Simulation summary

crystal	space group	method	result	measured
alpha-Ta5Si3	I4/mcm	DFT (r2SCAN)	pressure coefficient dω/dp of the highest optical phonon 2.7 cm-1/GPa; mode gamma of the highest-energy phonon 1.45; smallest Gruneisen parameter of phonon modes at 50 cm-1 and above 1.1; incompressibility 223 GPa	-
rutile NbO2	-	DFT (r2SCAN)	pressure coefficient dω/dp of the highest optical phonon 6.5 cm-1/GPa; mode gamma of the highest-energy phonon 2.61; smallest Gruneisen parameter of phonon modes at 50 cm-1 and above -10.2; incompressibility 257 GPa	NbO2 (tetragonal, I41/a): bulk modulus = 235.42 GPa (296 K, adiabatic, Hill average from single-crystal constants, ultrasonic pulse)
Ge3N4	P31c	DFT (r2SCAN)	pressure coefficient dω/dp of the highest optical phonon 5.8 cm-1/GPa; mode gamma of the highest-energy phonon 1.19; smallest Gruneisen parameter of phonon modes at 50 cm-1 and above -1.2; incompressibility 186 GPa	bulk modulus = 178 GPa (α)
monoclinic CaFeSi2O6	C2/c	r²SCAN+U	pressure coefficient dω/dp of the highest optical phonon 5.6 cm-1/GPa; mode gamma of the highest-energy phonon 0.60; incompressibility 112 GPa	bulk modulus = 120 GPa (hedenbergite)